2H-SnS2 (space group P-3m1) by rev-vdW-DF2 → theoretical band-gap energy 1.16 eV [observed: band gap 2.17 eV]